Computed values

compound; case; functional; remark; result
amorphous InGaZnO4 with one added La atom; charge state q = +3, arithmetic mean over cells; HSE06 on r²SCAN geometries; "not checked against measurements; a learned potential made the glass; a lower path may be missing"; barrier to migrate 10 Å from its lowest site 3.79 eV
a parallel bilayer of InSe sliding from AbbA BccB to AbbA CaaC stacking; at -1% biaxial strain, sites lettered from the bottom, anions in capitals; r²SCAN+rVV10; not checked against measurements; "peak interlayer shear stress 284 MPa; 2D elastic constant C11 of one layer 62.8 N/m; 2D elastic constant C12 of one layer 19.0 N/m"
P42/nmc Hf0.5Zr0.5O2 containing 12.5 cation% La, 6.25 cation% Si and compensating vacancies on 3.12% of O sites; stress-free, Hf13Zr13La4Si2O62 SQS supercell, one configuration; r²SCAN+rVV10; the tetragonal cell is distorted, and is tetragonal only on average; "effective coordination number of Si 4.0; mean bond length of Si 1.643 Å; effective coordination number of O 3.1; mean bond length of O 2.102 Å"
an adlayer of CO on Si-terminated CoSi2(111); 1.12 nm² cell; optB88-vdW//rev-vdW-DF2; "not checked against measurements; at best metastable in rev-vdW-DF2; a forced packing, past saturation"; mean adsorption energy per adsorbate (negative if bound) (13.5 per nm²) -0.52 eV
non-crystalline In–Ga–Zn oxide with [In]:[Ga]:[Zn] = 1:3:6; "In atom (neighbours O at 2.10, 2.13, 2.17, 2.18 and 2.20 Å; nearest metal Ga at 3.06 Å; 5.06 Å from the defect) at an O vacancy (charge +1; the missing O was bonded to 1 Ga and 2 Zn; nearest metals Zn at 1.8 Å, Ga at 1.8 Å, Ga at 2.8 Å, Zn at 2.9 Å and Zn at 3.4 Å)"; HSE06 on r²SCAN geometries; "not checked against measurements; a learned potential made the glass; it may ionize in a larger cell; this method's Ga and In couplings were 30 to 70% too small in two measured radicals; the isotropic part lacks core polarization; this form is never the stable one in HSE06"; "isotropic ¹¹⁵In hyperfine coupling 95.0 MHz; principal ¹¹⁵In hyperfine value (smallest in size) 93.0 MHz; principal ¹¹⁵In hyperfine value (middle in size) 94.0 MHz; principal ¹¹⁵In hyperfine value (largest in size) 98.0 MHz"
bare Ag(111); ordered monolayer of the carboxylic acid C13H26O2 (R-COOH → RCOO* + ½ H2, R = dodecyl), 3.97 molecules per nm², 2 per cell; rev-vdW-DF2; "this kind of calculation missed its lab check; such changes were mostly too negative"; change in work function on coating -0.42 eV
methylated silica glass (SiCOH) with three Si atoms per methyl group (simulation cell Si30C10O55H30); reaction Si-O + HF → Si-F + H-O of one molecule with one Si-O bond, site selected for a low-energy activated complex, Si–O distance 1.64 Å, first shell of 3 O and 1 C for the attacked Si and 2 Si for the leaving O, Si–O–Si = 124°; r²SCAN+rVV10; "barely checked against measurements; the glass is a bond-switching model; probably about 0.2 eV too low, to judge by coupled cluster on molecules"; "transition-state energy (relative to the free gas and the empty glass) 0.51 eV; activation barrier (from the molecule's lowest state beside the bond) 0.93 eV"
reaction MoCp(CO)2(NO)* → Mo(CO)2(NO)* + (Cp)* on Mo(110) precovered with 4.6 H per nm²; simulation cell of 1.75 nm² in the surface plane; optB88-vdW//rev-vdW-DF2; "the same calculation in rev-vdW-DF2 missed its lab check on clean surfaces' barriers; DFT didn't follow the whole path; the clean surface's value is doubtful"; energy of the transition state less that on the clean surface, both relative to the gas 0.15 eV
gas-phase Pb(OH)⁺ production via e⁻ + Pb(OH)2 → Pb(OH)⁺ + OH + 2e⁻; -; r²SCAN-D4//ωB97X-D3(BJ); not checked against measurements; thermochemical threshold energy at 0 K 10.43 eV
reaction Ni(acac)2* → Ni(CH3C(O)CC(CH3)O)(acac)* + H* on Al/Ni-terminated NiAl(110) precovered with 1.8 acac per nm²; 1.64 nm² cell, acac: acetylacetonate; harmonic transition-state theory on RPBE//rev-vdW-DF2; may be too fast, as any rise to the separated fragments isn't counted; log10 of the reaction probability per collision from the gas (300 °C, if the layer doesn't block it) -29.8
clean Si(001)-(2×1) surface; band of the bend of GeH bonded to three Si (2 modes per cell) at the reacting site after the step AsH3(g) → AsH2* + H* (at neighbouring atoms of two dimers in one row (bare Si and bare Ge)), lateral cell size 2.4 nm²; PBEsol; the product may have lower forms; harmonic wavenumber (intensity-weighted mean) 526 cm-1
gas-phase dissociative ionization e⁻ + TeH(NMe2) → TeH + NMe2⁺ + 2 e⁻; -; ωB97M-V//ωB97X-D3(BJ); "not checked against measurements; a ground state's spin is unsure; the ion is taken intact, though it has a lower isomer"; thermochemical threshold energy at 0 K 10.43 eV